- Ru3CuGa4 (R-3m, rhombohedral), at p = 4 GPa: MS-PBEl electronic density of states near the Fermi level (within about 0.2 eV) 0.248 states/eV per atom
- CaPdAs (P-6m2, hexagonal): LDA (VWN) electronic density of states near the Fermi level (within about 0.2 eV) 0.466 states/eV per atom, average Fermi velocity 6.155 10⁵ m/s
- Ir5GaAl4 (P4/mmm, tetragonal), sheared by +4.5% between the [110] and [001] axes: DFT (PBEsol) electronic density of states near the Fermi level (within about 0.2 eV) 0.303 states/eV per atom, E_strain 10.64 meV/atom, shear stress 5.678 GPa
- NbMn2Fe (P4/mmm, tetragonal): MS1 electronic density of states near the Fermi level (within about 0.2 eV) 0.944 states/eV per atom, average Fermi velocity 3.019 10⁵ m/s, spin polarisation in the vicinity of the Fermi level 27.18 %, maximum local spin moment 1.716 μB